Calculated properties

formula & space group & system & functional & remark & result \\
\hline
PdNiGe & P4/nmm & Sb substituting for Pd, 1 in 8 & MS-B86bl & - & N(E) within ~0.4 eV of E$_{F}$ 0.396 states/eV per atom \\
Nb$_{2}$Ta$_{3}$N$_{5}$ & P-6m2 & neutral native N interstitial, vs. pure elements, 40 atoms/cell & PET-OMat-S (machine-learned potential) & - & formation enthalpy 4.1 eV \\
Cu$_{4}$Ge$_{2}$SeS$_{5}$ & P1 & - & HSE12s & doubtful & hole eff. mass (directional harmonic avg.) 0.424 mₑ \\
Al$_{4}$InP$_{4}$As & R3m & - & HISS & - & theoretical widest DOS gap near the Fermi level E$_{F}$ 2.186 eV; theoretical HOMO-LUMO energy gap ΔE$_{HL}$ 2.186 eV \\